Crystal  Case  Theory  Remark  Shortest Mo-Rh distance from the solute [Å]  Bader charge of solute Mo [e]  Voronoi volume V_V of solute Mo [Å3]
Mo at the coincidence interface of Rh(111) with Al-terminated α-Al2O3(0001)  most stable site, one solute atom per 0.75 nm², matched at 3:1 surface cells, rotated by 30°, Al2O3 strained by -2.2% and -2.2%  r2SCAN  an idealized interface, with no sites tried inside the Al2O3; the host has moments that may be an artifact  2.62  1.11  13.3
Mo at a Σ = 5 (001) twist boundary in fcc Rh  site of lowest segregation energy, one solute atom per 0.72 nm²  r2SCAN  -  2.60  1.09  13.5